Computed values

Q: What does DFT-HSE06 give for Zr3Rh2PdAlIn2 in Amm2 (+2% biaxial strain in the (001) plane, other dimensions held)?
A: The DOS within ~0.2 eV of EF is 0.413 states/eV per atom, the E_strain is 12.84 meV per atom and the average in-plane stress (σxx + σyy)/2 (tensile > 0) is 5.303 GPa.

Task: estimate the SG4 result for NiAg8 in I4/mmm (shear strain of +6.75% between the [001] and [100] directions).
Answer: DOS within ~0.2 eV of EF 0.351 states/eV per atom

Q: What does optB88-vdW give for Ba2Ag2SnSe4S in Cm?
A: The DOS within ~0.2 eV of EF is 0.164 states/eV per atom.

Task: estimate the OFR2 result for IrMn7 in Fm-3m (remark: doubtful).
Answer: DOS within ~0.2 eV of EF 1.180 states/eV per atom, spin polarisation of the electronic states near the Fermi level 5.42 % and max. atomic spin moment ms 2.615 Bohr magnetons

Q: What does DFT-r2SCAN give for LaAuZn2Si in Imm2 (uniaxial [100] strain of +1.2%)?
A: The DOS within ~0.2 eV of EF is 0.338 states/eV per atom, the E_strain is 0.851 meV per atom and the σ (uniaxial, tension positive) is 1.333 GPa.

Q: What does SOGGA give for IrGe in Pnma?
A: The DOS within ~0.2 eV of EF is 0.559 states/eV per atom.

Task: estimate the DFT-r2SCAN result for PtMo2Se2Te4 in P-6m2 (biaxially strained by -1% in the (0001) plane).
Answer: DOS within ~0.2 eV of EF 0.358 states/eV per atom

Q: What does r²SCAN+D3(BJ) give for WNb2S2Te4 in P3m1?
A: The DOS within ~0.2 eV of EF is 0.877 states/eV per atom.

Task: estimate the DFT-HSE06 result for La2Ir3CuGa4 in P-4m2.
Answer: DOS within ~0.2 eV of EF 0.582 states/eV per atom

Task: estimate the rSCAN result for Nb4W5Mo in P4/mmm.
Answer: DOS within ~0.2 eV of EF 0.492 states/eV per atom

Task: estimate the DFT-PBEsol result for face-centered cubic Pt.
Answer: DOS within ~0.2 eV of EF 1.794 states/eV per atom, average Fermi velocity 4.367 10⁵ m/s, G_VRH 66.20 GPa, Young's modulus (Voigt–Reuss–Hill average) 184.6 GPa, C11 359.0 GPa and C12 256.1 GPa
Experimentally, it has a shear modulus of 62 GPa, a Young's modulus of 170 GPa (polycrystal, wire), a C11 of 347 GPa (fcc) and a C12 of 251 GPa (cubic, single crystal, 298 K).

Q: What does DFT (LDA) give for Ag3Cu2NiSn2 in R3m (at p = 16 GPa)?
A: The DOS within ~0.2 eV of EF is 0.298 states/eV per atom.

Q: What does AM05 give for Zr6AgSn in Pm-3?
A: The DOS within ~0.2 eV of EF is 0.667 states/eV per atom.

Task: estimate the DFT-PBEsol result for LaCdIn2Al4 in P4/mmm (uniaxial [110] strain of +3%).
Answer: DOS within ~0.2 eV of EF 0.374 states/eV per atom, E_strain 2.120 meV per atom and σ (uniaxial, tension positive) 1.017 GPa

Q: What does r²SCAN+D3(BJ) give for 2H-NbSe2 in P63/mmc (+3% uniaxial strain along [1-100])?
A: The DOS within ~0.2 eV of EF is 0.943 states/eV per atom, the E_strain is 7.945 meV per atom and the σ (uniaxial, tension positive) is 3.845 GPa.

Task: estimate the WC result for Hf2ZrTiN4 in C2/m (uniaxial [100] strain of +1%).
Answer: DOS within ~0.2 eV of EF 0.365 states/eV per atom